Simulation summary

Q: What does r²SCAN+rVV10 give for amorphous Ta0.51Si0.26Ti0.23O2.25 (remark: a learned potential made the glass)?
A: The Cahill-Pohl minimum thermal conductivity at 300 K is 0.84 W m-1 K-1, the Cahill minimum lattice thermal conductivity κ_min at high temperature is 0.91 W m-1 K-1, the compressional wave velocity is 4.41 km/s and the transverse elastic wave velocity is 2.45 km/s.